crystal & symmetry & case & method & remark & result \\
\hline
fluorite calcium difluoride & - & F$_{i}$-V$_{Ca}$ & DFT-HSE06 & the host may rearrange around v_Ca(0) & binding energy (positive if they attract) (between neutral defects) 1.06 eV \\
LaCu & Pnma & (100) surface, ending in La over Cu & DFT-r2SCAN & - & tensile surface stress averaged over directions 1.5 N/m \\
Nb5Ni4P4 & I4/m & - & DFT-r2SCAN & - & formation energy -0.93 eV/atom \\
AgMgGaF$_{6}$ (silver magnesium gallium fluoride) & P$\bar{3}$1c & V$_{F}$ & DD-RSH-CAM & - & transition level above valence band (+1/-1) 6.10 eV; transition level below conduction band (+1/-1) 2.53 eV \\
Al2 Ni1 Pt2 Zn1 Zr3 & Amm2 & (131) face, terminated by NiAl over Zr & DFT-r2SCAN & - & work function 4.30 eV \\
spinel tritin tetranitride & Fd$\bar{3}$m & N$_{i}$ & r²SCAN with HSE06 band edges & further charges may be stable & unpaired electrons (charge +3) 0.00; unpaired electrons (charge +2) 1; unpaired electrons (charge +1) 2 \\
wurtzite cadmium(II) telluride & - & (11$\bar{2}$0) face, terminated by CdTe over CdTe & r²SCAN+rVV10 & - & tensile surface stress averaged over directions 0.3 N/m \\
Na2MgCl4 & Pbam & (111) surface, ending in 2 Cl over Na & DFT-r2SCAN & - & surface energy 0.26 J/m2 \\
Tm2Mo2C3 & C2/m & (001) surface, ending in Tm over C & DFT-r2SCAN & - & tensile surface stress averaged over directions 1.5 N/m \\
In$_{6}$WO$_{12}$ (indium tungsten oxide) & R$\bar{3}$ & (11$\bar{2}$0) face, terminated by In over O, O, In and O, from the bulk band edges & DFT-r2SCAN & - & electron affinity 3.43 eV \\
Ba$_{2}$CuF$_{6}$ (barium copper fluoride) & Cmce & (110) face, terminated by F over Ba, from the bulk band edges & DFT-r2SCAN & - & electron affinity 3.52 eV \\
La$_{6}$SnP$_{4}$ (lanthanum tin phosphide) & Cmcm & (001) face, terminated by a half layer of LaSn over La & r²SCAN+rVV10 & - & surface energy 1.06 J/m2 \\
HgCdO$_{2}$ (mercury cadmium oxide) & R$\bar{3}$m & La$_{Hg}$, atomic chemical potentials pinned by the products of host decomposition & r²SCAN with HSE06 band edges & further charges may be stable & formation energy with Fermi level at valence band top (charge +1) 2.12 eV; formation energy with Fermi level at valence band top (charge -1) 6.22 eV \\
silicon(IV) selenide (SiSe$_{2}$) & P2$_{1}$/c & - & DFT-HSE06 & - & calculated layer band gap 3.59 eV \\
SrZr(PO4)2 & P-1 & Al on Zr's site & r²SCAN with HSE06 band edges & further charges may be stable & zero phonon line (electron capture at charge 0) 4.23 eV; relaxation energy (electron capture at charge 0) 1.55 eV; mean phonon energy (electron capture at charge 0) 77 meV; lower bound on the Huang Rhys factor (electron capture at charge 0) 20.2; classical barrier to nonradiative capture (electron capture at charge 0) 1.15 eV; emission peak if radiative (electron capture at charge 0) 2.67 eV \\
Sc2PtCuGa4 & Amm2 & (100) surface, ending in Ga over ScCu & DFT-r2SCAN & - & work function 4.32 eV \\